Simulation summary

## ZrTi3O8 (P2/m), +3% biaxial strain in the (100) plane, other dimensions held
PET-OMAD-S (machine-learned potential) results
energy relative to the unstrained cell: 29.43 meV/atom
mean in-plane stress, positive in tension: 13.62 GPa